Simulation summary

sapphire (Al2O3), Ru_i defect, charge 0, spin 1, about S6 symmetry, nucleus: Ru with 2 Al at 2.20 Å and 6 O at 2.22 Å, part of the defect and with the most spin by HSE06 hybrid DFT (remark: transition-metal guests' couplings missed their lab check; the ground state is unsure; the orbital term is left out, and may be large) => isotropic ¹⁰¹Ru hyperfine coupling a 118 MHz, axial ¹⁰¹Ru hyperfine coupling b (A∥ = a + 2b) 5.62 MHz